Q: What does ωB97M-V//ωB97X-D3(BJ) give for gaseous Pd(OH)⁻ (anion of: hydroxopalladium)?
A: The ground-state multiplicity is 1.

Task: estimate the ωB97M-V//ωB97X-D3(BJ) result for gaseous WF(NH2)⁺ (cation of: amidofluorotungsten).
Answer: ground-state multiplicity 4

Task: estimate the ωB97M-V//ωB97X-D3(BJ) result for gaseous MoCp2 (name: bis(cyclopentadienyl)molybdenum).
Answer: ground-state multiplicity 3

Q: What does ωB97M-V//ωB97X-D3(BJ) give for gaseous RhCp(CO)?
A: The ground-state multiplicity is 1.

Q: What does ωB97M-V//ωB97X-D3(BJ) give for gaseous Mo(NH3)⁺ (cation of: amminemolybdenum)?
A: The ground-state multiplicity is 6.

Q: What does ωB97M-V//PBE0-D3(BJ) give for gaseous GeF?
A: The spin multiplicity of the ground state is 2.

Q: What does ωB97M-V//ωB97X-D3(BJ) give for gaseous AlH2(NH3)⁺ (cation of: amminedihydridoaluminium)?
A: The ground-state multiplicity is 1.

Task: estimate the ωB97M-V//ωB97X-D3(BJ) result for gaseous VO2⁺ (cation of: vanadium dioxide).
Answer: ground-state multiplicity 1

Q: What does ωB97M-V//ωB97X-D3(BJ) give for gaseous RuBr2(CO)⁻ (anion of: dibromo(carbonyl)ruthenium)?
A: The ground-state multiplicity is 2.

Task: estimate the ωB97M-V//PBE0-D3(BJ) result for gaseous RhHF2.
Answer: spin multiplicity of the ground state 3

Q: What does ωB97M-V//ωB97X-D3(BJ) give for gaseous B(SH)2⁺ (cation of: bis(sulfanyl)boron)?
A: The ground-state multiplicity is 1.

Q: What does ωB97M-V//ωB97X-D3(BJ) give for gaseous InMe(OSiMe3)⁻ (anion of: methyl(trimethylsiloxo)indium)?
A: The ground-state multiplicity is 1.

Task: estimate the ωB97M-V//ωB97X-D3(BJ) result for gaseous Mn(CO)4⁻ (anion of: tetracarbonylmanganese).
Answer: ground-state multiplicity 3

Task: estimate the ωB97M-V//ωB97X-D3(BJ) result for gaseous Ni(acac)2 (acac: acetylacetonate) (remark: a ground state's spin is unsure).
Answer: ground-state multiplicity 3

Task: estimate the ωB97M-V//ωB97X-D3(BJ) result for gaseous Al(C2H4)(C2H5)2.
Answer: ground-state multiplicity 2

Q: What does ωB97M-V//PBE0-D3(BJ) give for gaseous FeCl3?
A: The spin multiplicity of the ground state is 6.